monoclinic AuAg2InO2 (P2_1/m, No. 11)
functional: PW91
remark: doubtful: it includes the strain energy of another functional's geometry
energy of mixing from InAu3O2 and InAg3O2 in the Pmma structure: -24.16 meV/atom